crystal, symmetry, system, functional, remark, result
Rh-Ni-Cu-Al compound Rh₃Ni₂CuAl₆, #12, "(001) surface, 12.4 Å film", r2SCAN+rVV10, -, surface energy σ 1.95 J m-2
Ca-Pd-Ga-Al compound CaPd₄Ga₂Al, #166, -, vdW-DF-cx, doubtful, electronic density of states near the Fermi level (within about 0.4 eV) 0.359 states/eV per atom
Ta2AlC MAX phase, P63/mmc, -, BEEF-vdW, -, electronic density of states near the Fermi level (within about 0.2 eV) 0.333 states/eV per atom
MgZr2Al, P4/mmm, "neutral Al-on-Mg antisite, 36-atom cell, from the pure elements", r2SCAN+rVV10, -, formation energy E_f -0.70 eV
hcp Ag, P63/mmc, "Fe substituting for Ag, 1 in 36", HISS, -, electronic density of states near the Fermi level (within about 0.4 eV) 0.219 states/eV per atom; spin polarisation in the vicinity of the Fermi level -2.25 %; maximum local spin moment 3.805 Bohr magnetons
Sb₂Te₅, -, "neutral Te vacancy (VTe) (3-fold site) in a sheet, 35-atom cell, Sb-rich", r2SCAN meta-GGA, doubtful: it includes the strain energy of another functional's geometry, formation energy E_f 0.89 eV
Mn-Fe-Co-Ni compound MnFeCoNi, #119, -, DFT (PBEsol), -, bulk modulus K 244 GPa
Sr₂Zn₂Sb₂O, #194, "Zn-site In (InZn), 1 in 12", r2SCAN meta-GGA, -, substitutional energy 1.31 eV
Y2BiO2, I4/mmm, "Ta substituting for Bi, 1 in 5", r2SCAN meta-GGA, -, average distance from the dopant site to its 20 nearest neighbors 3.697 angstrom; relative change in mean atomic volume 3.607 %
Ti-Pd compound TiPd₃, #139, "(100) surface, 7.7 Å film", DFT-LDA, -, electron work function 4.65 eV
SrMg2As2, P-3m1, "(11-20) surface, 17.6 Å film", r2SCAN+SOC, doubtful: it includes the strain energy of another functional's geometry, surface energy σ 0.87 J m-2
Cu8In3Sn, Cm, -, PBEsol+D3(BJ), -, electronic density of states near the Fermi level (within about 0.4 eV) 0.229 states/eV per atom
Ge₅Si₂C, #6, "neutral C vacancy (VC), 32-atom cell", GFN1-xTB (tight binding), -, electronic density of states near the Fermi level (within about 0.4 eV) 0.359 states/eV per atom
ZnSnAsSb, #24, "Sn-site Al (AlSn), 1 in 8", PET-OMat-S+D3(BJ) (machine-learned potential), -, substitutional energy -0.19 eV
Mo4SSe2Te5, Cm, -, HSE06 hybrid DFT, -, calculated widest band gap in the vicinity of the Fermi level 1.119 eV; calculated gap between the highest occupied and lowest unoccupied levels 1.119 eV
ordered Zr₀.₅Ti₀.₅Te₂, #10, "Zr-site Sb (SbZr), 1 in 4", r2SCAN+rVV10, -, length of lattice vector a 6.584 angstrom; lattice parameter b 3.941 angstrom; lattice constant c 6.842 angstrom; average distance from the dopant site to its 6 nearest neighbors 2.979 angstrom; relative change in mean atomic volume 1.735 %